DFT results

TiTaVNbO8 in Pmm2 was studied in MACE-MPA-0 (machine-learned potential) (remark: doubtful: the cell and its end members may not have kept one structure), where its enthalpy of mixing ΔH_mix from the Pm end members TiV2NbO8 and TiTa2NbO8 equals -73.03 meV/atom.